DFT results

Formula & System & Method & Remark & Result \\
\hline
aqueous-phase scission of the Si–Si bond in SiH$_{3}$-SiH$_{3}$ (a molecular model of silicon) by HF & 6 further explicit waters, etchant at 1 mol/L, associative path & PBE0-D3(BJ)/SMD//B3LYP-D4 & this method missed its lab check & Gibbs free energy of activation ΔG‡ at 25 °C for the greatest climb from the reactants or any previously reached minimum 102.7 kJ/mol; decadic logarithm of the Eyring–Polanyi rate per bond in s⁻¹ at 25 °C with etchant at 1 mol dm⁻³ -5.2 \\
splitting of Mo(PF$_{3}$)$_{2}$* into Mo(PF$_{3}$)* and PF$_{3}$* on the Mo$_{5}$Si$_{3}$(110) surface with silicon as the outermost layer & - & rev-vdW-DF2 & this method puts whole depositions too far uphill; a ligand is bound by another atom than usual & ΔE of reaction with adsorbates at infinite separation 0.35 eV \\